[PBEsol ΔSCF on r2SCAN+rVV10 geometries] clean α-Al₂O₃(0001) surface, O atom (in CHO2; bonded to C, and to Al of the surface) of reacted HCOOH (split into CHO2 (on Al) and H (on O)), surface coverage 0.73 nm⁻² (remark: other products may be lower): O 1s core ionization energy (relative to the vacuum level of the surface with no adsorbate, calibrated using one experimental peak) = 537.37 eV, binding energy offset of the oxygen 1s photoemission peak from the substrate's own peak = 1.90 eV
[ωB97M-V//ωB97X-D3(BJ)] gas-phase dissociation Zr(OMe)2⁺ → Zr(OMe)⁺ + OCH3 (remark: not checked against measurements): E_diss at 0 K = 5.09 eV
[transition-state theory on optB88-vdW//r2SCAN+rVV10] amorphous SiO2 with 4.1 OH per nm², reaction O-H* + MoO2Cl2 → O-MoO2Cl* + HCl at a full inhibitor layer of butanoic acid (bound by nPrCOOH + OH* → C4H7O2* + H2O; 3.4 per nm²), less one molecule per cell,, 1.45 nm² cell, gas at 10 Pa (remark: not checked against measurements; one patch of a glass that a learned potential made; the slab has a lower form; with estimated vibrations): log₁₀ of the net reaction rate per surface site (s⁻¹) at 250 °C, side reactions ignored = 2.6, log₁₀ of the net reaction rate per surface site (s⁻¹) at 400 °C, side reactions ignored = 1.8, log₁₀ of the net reaction rate per surface site (s⁻¹) at 550 °C, side reactions ignored = 1.4
[rev-vdW-DF2] Hf(NEtMe)4 adsorbed on Ru(0001), with a quarter layer of O in hcp hollows (2×2), coverage 0.57 × 10¹⁴ cm⁻², molecular state: min. d(Hf–O), adsorbate Hf to surface O = 2.12 angstrom